DFT results

LiGaC in F-43m by DFT-LDA -> orientationally averaged effective hole mass (harmonic average) 0.274 mₑ
CsRbCaH4 in #107 by PBEsol+D3(BJ) -> orientationally averaged effective hole mass (harmonic average) 0.953 mₑ, VRH shear modulus G 12.72 GPa, modulus of elasticity (Hill average) 31.54 GPa, stiffness matrix element C11 45.93 GPa, stiffness matrix element C12 8.64 GPa
Mg2Hf2GeO8 in #5 by r2SCAN+D3(BJ)-ATM (remark: doubtful) -> orientationally averaged effective hole mass (harmonic average) 2.093 mₑ
CsLiCdSe2 in I-4m2 by GGA-PBEsol -> orientationally averaged effective hole mass (harmonic average) 0.498 mₑ, VRH shear modulus G 15.11 GPa, modulus of elasticity (Hill average) 37.61 GPa, stiffness matrix element C11 55.35 GPa, stiffness matrix element C12 10.07 GPa
Cs2MgI3Cl in #71 by HSE06 hybrid DFT (remark: doubtful) -> orientationally averaged effective hole mass (harmonic average) 4.291 mₑ
AlNbO4 in #18 by GGA-PBEsol -> orientationally averaged effective hole mass (harmonic average) 1.513 mₑ, VRH shear modulus G 103.5 GPa, modulus of elasticity (Hill average) 266.8 GPa, isotropic Poisson ratio (VRH) 0.289, longitudinal sound speed in the polycrystalline material 8.345 km s⁻¹
ordered ZnSe0.5Te0.5 in #156 by GGA-PBEsol -> orientationally averaged effective hole mass (harmonic average) 0.205 mₑ, VRH shear modulus G 25.12 GPa, modulus of elasticity (Hill average) 65.57 GPa, stiffness matrix element C11 91.16 GPa, stiffness matrix element C12 41.59 GPa
Mg2Zn3S2Se3 in R3m by r2SCAN meta-GGA -> orientationally averaged effective hole mass (harmonic average) 0.436 mₑ
MgGeTe2 in #186 by rVV10 -> orientationally averaged effective hole mass (harmonic average) 0.368 mₑ
RbZnSbI6 in P312 by SCAN+rVV10 (remark: doubtful) -> orientationally averaged effective hole mass (harmonic average) 2.859 mₑ
Li2Ba2PAs in P-6m2 by r2SCAN meta-GGA -> orientationally averaged effective hole mass (harmonic average) 0.381 mₑ
Ba2SeH2 in P-3m1 by GGA-PBEsol -> orientationally averaged effective hole mass (harmonic average) 0.633 mₑ, VRH shear modulus G 18.86 GPa, modulus of elasticity (Hill average) 47.76 GPa, stiffness matrix element C11 56.80 GPa, stiffness matrix element C12 19.18 GPa
Ra4BiP3H4 in #160 by rMS-RPBEl -> orientationally averaged effective hole mass (harmonic average) 0.287 mₑ
BeZnSnSiAs4 in #82 by DFT-LDA -> orientationally averaged effective hole mass (harmonic average) 0.126 mₑ
NaAg3Cl3Br in P4/mmm by GGA-PBEsol -> orientationally averaged effective hole mass (harmonic average) 0.528 mₑ, VRH shear modulus G 10.94 GPa, modulus of elasticity (Hill average) 30.44 GPa, maximum zone-centre vibrational frequency of the computational cell 213.0 cm⁻¹, alloy formation enthalpy from the Pm-3m parent compounds Na4Cl3Br and Ag4Cl3Br 3.506 meV atom⁻¹, isotropic Poisson ratio (VRH) 0.391
Ca4N2HI in #166 by optB88-vdW -> orientationally averaged effective hole mass (harmonic average) 0.687 mₑ
Mg3SnTe4 in #121 by GGA-PBEsol -> orientationally averaged effective hole mass (harmonic average) 0.599 mₑ
MgBeZn2Te4 in P3m1 by PBEsol+U -> orientationally averaged effective hole mass (harmonic average) 0.348 mₑ
BeZn2STe2 in #186 by GGA-PBEsol -> orientationally averaged effective hole mass (harmonic average) 0.277 mₑ, VRH shear modulus G 29.84 GPa, modulus of elasticity (Hill average) 76.76 GPa, stiffness matrix element C11 99.84 GPa, stiffness matrix element C12 38.81 GPa
ordered ZrTa0.5Nb2.5S6 in #1 by SCAN+rVV10 (remark: doubtful) -> orientationally averaged effective hole mass (harmonic average) 3.536 mₑ
Rb2Ag2ThO4 in #12 by r2SCAN+D4 -> orientationally averaged effective hole mass (harmonic average) 1.833 mₑ
InBr2I in #12 by r2SCAN+rVV10 (remark: doubtful) -> orientationally averaged effective hole mass (harmonic average) 0.667 mₑ
Ca3MgPAsI2 in #6 by r2SCAN meta-GGA -> orientationally averaged effective hole mass (harmonic average) 0.644 mₑ, VRH shear modulus G 20.17 GPa, modulus of elasticity (Hill average) 50.08 GPa, maximum zone-centre vibrational frequency of the computational cell 300.3 cm⁻¹, alloy formation enthalpy from the P2/m parent compounds Ca4PAsI2 and Mg4PAsI2 -20.22 meV atom⁻¹, isotropic Poisson ratio (VRH) 0.242
Sr2YScAg2Se6 in #8 by GGA-PBEsol -> orientationally averaged effective hole mass (harmonic average) 0.310 mₑ, VRH shear modulus G 26.90 GPa, modulus of elasticity (Hill average) 69.81 GPa, isotropic Poisson ratio (VRH) 0.297, longitudinal sound speed in the polycrystalline material 4.056 km s⁻¹